{"formula": "PtTe in contact with AlN (000-1)", "xc": "r²SCAN", "interface energy per unit area [J/m²]": 1.91}
{"formula": "HfC in contact with 3C-SiC (110)", "xc": "r²SCAN", "interface energy per unit area [J/m²]": 3.12}
{"formula": "VAu2 on AlGaN2(10-10)", "xc": "r²SCAN", "interface energy per unit area [J/m²]": 1.03}
{"formula": "ErBi in contact with InGaP2 (110)", "xc": "r²SCAN", "interface energy per unit area [J/m²]": 0.25}
{"formula": "Mo2N in contact with GaN (10-10)", "xc": "r²SCAN", "interface energy per unit area [J/m²]": 2.02}
{"formula": "PdSi in contact with GaAs (100)", "xc": "r²SCAN", "interface energy per unit area [J/m²]": 0.83}
{"formula": "NbB in contact with SiGe (100)", "xc": "r²SCAN", "interface energy per unit area [J/m²]": 1.77}
{"formula": "NiGe in contact with β-Ga2O3 (001)", "xc": "r²SCAN", "interface energy per unit area [J/m²]": 0.79}
{"formula": "Y in contact with 4H-SiC (0001)", "xc": "r²SCAN", "interface energy per unit area [J/m²]": 0.64}
{"formula": "HfPt3 in contact with AlGaN2 (0001)", "xc": "r²SCAN", "interface energy per unit area [J/m²]": 1.79}
{"formula": "Sc3CoC4 in contact with Ga2AsSb (001)", "xc": "r²SCAN", "interface energy per unit area [J/m²]": -0.18}
{"formula": "PdCu3 in contact with GaN (10-10)", "xc": "r²SCAN", "interface energy per unit area [J/m²]": 1.75}
{"formula": "Ta2B in contact with 4H-SiC (000-1)", "xc": "r²SCAN", "interface energy per unit area [J/m²]": 2.45}
{"formula": "MgAu in contact with InGaAs2 (001)", "xc": "r²SCAN", "interface energy per unit area [J/m²]": 0.72}
{"formula": "Pt3Pb in contact with AlP (001)", "xc": "r²SCAN", "interface energy per unit area [J/m²]": -0.63}
{"formula": "NbIr3 on SiGe(001)", "xc": "r²SCAN", "interface energy per unit area [J/m²]": 0.26}